Calculated properties

With PBEsol, we obtain for monoclinic CdZr₄N₆ (C2/m, No. 12) a calculated smallest valence-to-conduction band separation at the same k-point of 0.89 eV.

Calculations on rhombohedral Sc₂AsTe (R3̄m, No. 166) with r2SCAN yield a cell volume per atom of 23.0 Å³ per atom.

With r2SCAN, we obtain for orthorhombic La₃RhO (Pnma, No. 62) (spin-orbit: if heavy) a phonon-limited resistivity at room temperature along the most conductive direction (r2SCAN, with any spin-orbit correction) of 284.40 μΩ cm, a ρ_max/ρ_min over directions (r2SCAN, SOC-corrected where applicable) of 1.52, a ρ_ph(77 K) from Ziman's formula (r2SCAN, with any SOC correction) of 73.51 μΩ cm, a r2SCAN phonon-limited temperature coefficient of resistivity α at room temperature with any correction for spin-orbit coupling of 0.343 % per K, a Drude relaxation time at room temperature (r2SCAN, with any spin-orbit correction) of 5.1 fs and an unscreened plasma frequency (r2SCAN, spin-orbit corrected where applicable) of 1.69 eV.

Calculations on triclinic Hg₉Al₂Ge₄F₂₄ (P1̄, No. 2) with r2SCAN+D4 yield a crystal density of 7.45 g/cm3, a signed distance to the hull of all other phases (positive above) of 18 meV/atom and a DOS at the Fermi level of 0.05 per eV per atom.

With r2SCAN, we obtain for LiNbN2 (Pnma) a cell volume per atom of 11.8 Å³ per atom.

With r2SCAN, we obtain for the cubic FeCo₃ (110) surface (Fm3̄m, No. 225) a work function of 4.84 eV.

With HSE06, we obtain for orthorhombic Sr₁₁GaSb₉ (Iba2, No. 45) a calculated smallest valence-to-conduction band separation at the same k-point of 1.46 eV.

Calculations on the tetragonal Cu₃Ag (001) surface (P4/nmm, No. 129) with r2SCAN yield a work function of 4.34 eV.

With HSE06 with spin-orbit coupling where it matters, averaged at 300 K, we obtain for tetragonal TiSn₂O₄ (P4₂/mbc, No. 135) (carriers: holes) an avg. m_h* at the HSE06 level of 1.34 m_0.

With r2SCAN, from the Fermi surface, we obtain for MgAg2Sn (Fm-3m) a directionally averaged Drude plasma energy of 5.63 eV.

Calculations on orthorhombic LuRuSi₃ (Cmmm, No. 65) with r2SCAN yield a bulk modulus B of 126 GPa.

With r2SCAN+rVV10, we obtain for rhombohedral Tl₂PbCr₂O₈ (R3̄m, No. 166) a crystal density of 7.00 g/cm3, a signed distance to the hull of all other phases (positive above) of -8 meV/atom and a cohesive energy of 4.59 eV/atom.

Calculations on the tetragonal Zn₂SnSi₂As₂Se (112) surface (P4̄m2, No. 115) with r2SCAN yield a γ_surf of 0.69 J m-2.

Calculations on the (201) surface of MnFe6Co2 (C2/m) with r2SCAN yield a work function of 4.33 eV.

With HSE06, we obtain for ZnThN2 (Pnma) a calculated smallest valence-to-conduction band separation at the same k-point of 1.81 eV, a crystal density of 9.89 g/cm3 and a signed distance to the hull of all other phases (positive above) of -9 meV/atom.

With AMSET without the carriers' screening of phonons (r2SCAN's bands fitted to HSE06's, with spin-orbit coupling), we obtain for orthorhombic scandium(III) selenide (Sc₂Se₃) (Fddd, No. 70) (temperature: 900, bands: hse06, carriers: electrons, doping: 19) an AMSET thermopower at n = 10¹⁹ cm⁻³ and T = 900 K of -447 uV/K, a (S²σ)_max (n-type, T = 900 K, AMSET) of 14.3 μW/(cm K²), a maximum n-type power factor along the best axis at 900 K (AMSET) of 17.3 μW/(cm K²), an AMSET n-type PF_best/PF_worst at 900 K and the optimal doping for the best axis of 1.4 and a peak n-type ZT at 900 K with an assumed lattice thermal conductivity of 0.82.